Computed values

MgZnO2 [P4/mmm], +4.5% shear deformation between [001] and [100]
functional: r2SCAN
conduction-band effective mass: 0.26 m0

1T-tin(IV) sulfide, (0001) in-plane biaxial strain of +1%
functional: PBE+D3
conduction-band effective mass: 0.39 m0